Formula & Symmetry & Functional & Result \\
\hline
SnAg$_2$Ca$_2$ & C2/c & r2SCAN & interband ε2 (3 eV) 6.7; interband ε2 (5 eV) 4.4 \\
Mg2BiN & R-3m & r2SCAN & interband ε2 (0.5 eV) 0.10; interband ε2 (0.75 eV) 0.71; interband ε2 (1 eV) 2.0; interband ε2 (1.25 eV) 2.2; interband ε2 (1.5 eV) 1.6; interband ε2 (2 eV) 1.5 \\
Al$_3$Co$_3$Si$_4$ & Im$\bar{3}$m & r2SCAN & interband ε2 (0.5 eV) 52; interband ε2 (0.75 eV) 59; interband ε2 (1 eV) 28; interband ε2 (1.25 eV) 20; interband ε2 (1.5 eV) 22; interband ε2 (2 eV) 17 \\
Pd$_3$Se$_2$ & C2/c & r2SCAN & interband ε2 (0.5 eV) 58; interband ε2 (0.75 eV) 46; interband ε2 (1 eV) 37; interband ε2 (1.25 eV) 27; interband ε2 (1.5 eV) 21; interband ε2 (2 eV) 16 \\
PtAuGa4 & P4/mmm & r2SCAN & interband ε2 (3 eV) 17; interband ε2 (5 eV) 4.2 \\
Sr3Pt4As4 & Immm & r2SCAN & interband ε2 (3 eV) 7.2; interband ε2 (5 eV) 5.9 \\
Bi$_2$GaSr & P4/nmm & r2SCAN+rVV10 & interband ε2 (3 eV) 16; interband ε2 (5 eV) 7.5 \\
CuNi & Pmmn & r2SCAN & interband ε2 (0.5 eV) 60; interband ε2 (0.75 eV) 47; interband ε2 (1 eV) 38; interband ε2 (1.25 eV) 32; interband ε2 (1.5 eV) 26; interband ε2 (2 eV) 18 \\
SnCaSe$_2$F & P4/nmm & r2SCAN+rVV10 & interband ε2 (0.5 eV) 0.00; interband ε2 (0.75 eV) 0.08; interband ε2 (1 eV) 0.24; interband ε2 (1.25 eV) 0.36; interband ε2 (1.5 eV) 1.5; interband ε2 (2 eV) 1.9 \\
Pd3Cu & I4/mmm & r2SCAN & interband ε2 (3 eV) 10; interband ε2 (5 eV) 5.4 \\
GaPd$_2$La$_5$ & I4/mcm & r2SCAN & interband ε2 (0.5 eV) 110; interband ε2 (0.75 eV) 78; interband ε2 (1 eV) 47; interband ε2 (1.25 eV) 36; interband ε2 (1.5 eV) 28; interband ε2 (2 eV) 18 \\
GaMoVC & P$\bar{3}$m1 & r2SCAN & interband ε2 (0.5 eV) 47; interband ε2 (0.75 eV) 33; interband ε2 (1 eV) 26; interband ε2 (1.25 eV) 25; interband ε2 (1.5 eV) 22; interband ε2 (2 eV) 18 \\